Zr$_3$SiSe [Cmcm, orthorhombic], (001) biaxial strain, ε = +1.6%
functional: MACE-MPA-0 (machine-learned potential)
ΔE vs. the undeformed cell: 4.291 meV atom⁻¹
mean in-plane stress σ$_∥$ (positive = tensile): 1.995 GPa